DFT results

Compound	Symmetry	Theory	N(E) within ~0.2 eV of EF [states/eV per atom]
Ti3Se4Te2	P-6m2, #187	r2SCAN+D3(BJ)	0.507